We ran PET-OMAD-S (machine-learned potential) on a neutral N vacancy (site 6 of 7) in Ga2Al6N7P in P3m1 (48-atom cell, from the pure elements) and found that its ΔEf is 4.64 eV.

We ran PBEsol on Zr substituting for V in V4Cr3Ir in P4/mmm (1 in 16) and found that its density of states within about 0.4 eV of the Fermi energy is 0.647 states/eV per atom.

When the Al6Co5Ru (010) surface in Cmmm, No. 65 (18.1 Å film) is calculated with r2SCAN, the mean NN distance is 2.440 Å, the z_max − z_min of the slab's atomic positions is 16.31 Å and the shortest interatomic contact is 2.385 Å.

When a thin film exposing the (11-20) face of HfTe (about 7 Å thick) is calculated with HSE06 (remark: doubtful: this k-mesh is coarse for a metal), the IP is 3.69 eV.

When Al substituting for Sn (next to 3 S and 3 Te) in Pb3Sn2S2Te3 in Cm (1 in 6) is calculated with r2SCAN (remark: doubtful: it includes the strain energy of another functional's geometry), the ΔE_sub is -0.01 eV.

We ran HISS on Sn2ZnHgSb4 in I-4, No. 82 and found that its calculated maximum gap around the Fermi energy is 0.351 eV and its calculated energy separation between the highest filled and lowest empty states is 0.351 eV.

We ran PBEsol on Ag6Pt5 in C2/m, No. 12 and found that its density of states within about 0.4 eV of the Fermi energy is 0.528 states/eV per atom, its Hill shear modulus is 55.12 GPa, its isotropic Young's modulus in the Voigt–Reuss–Hill (VRH) scheme is 150.1 GPa, its Poisson's ratio (Hill) is 0.362, its longitudinal wave velocity of the polycrystalline aggregate is 4.051 km/s and its polycrystalline shear wave velocity is 1.885 km/s.

When the (110) surface of Rb2TeSe2 in Cmc21 (19.0 Å film) is calculated with PBEsol, the IP is 3.99 eV.